| formula | symmetry | functional | remark | result |
|---|---|---|---|---|
| rhombohedral Sc2GeSe | R-3m | r2SCAN+rVV10 | the crystal is unstable | exothermicity of the O2 uptake reaction 10.83 eV per molecule |
| triclinic In4Ge3O12 | P-1 | r2SCAN+rVV10 | - | crystal density 6.75 g/cc; E_hull (compound itself excluded from the hull) 94 meV per atom; cohesive energy of the solid 4.82 eV atom⁻¹ |